## Pd14AgSb (P4/mmm)
BEEF-vdW results
magnetic moment: 0.00 μ_B/atom

## orthorhombic OsMn (Pmma, #51)
r2SCAN meta-GGA results
magnetic moment: 0.00 μ_B/atom

## monoclinic Pt₃Mg₅ (C2/m, #12)
r2SCAN meta-GGA results
magnetic moment: 0.00 μ_B/atom

## Ru (Fm-3m)
r2SCAN meta-GGA results
magnetic moment: 0.00 μ_B/atom

## rhombohedral GaMn₂SbO₆ (R3, #146)
r²SCAN+U results
magnetic moment: 0.00 μ_B/atom

## rhombohedral ZrSnB₂O₆ (R3̄, #148)
r²SCAN+rVV10 results
magnetic moment: 0.00 μ_B/atom

## monoclinic GaBaN (C2/m, #12)
HSE06 hybrid DFT results
magnetic moment: 0.00 μ_B/atom

## Zn8Ti7SiN16 (P1)
DFT (PBEsol) results
magnetic moment: 0.00 μ_B/atom

## hexagonal GaLuO₃ (P6₃/mmc, #194)
r2SCAN meta-GGA results
magnetic moment: 0.00 μ_B/atom

## Pa2AuAl3 (P63/mmc)
r2SCAN meta-GGA results
magnetic moment: 0.00 μ_B/atom

## orthorhombic NiZr₂Hf (Cmcm, #63)
r2SCAN meta-GGA results
magnetic moment: 0.00 μ_B/atom

## monoclinic AgNa₅O₄ (C2/m, #12)
r2SCAN meta-GGA results
magnetic moment: 0.00 μ_B/atom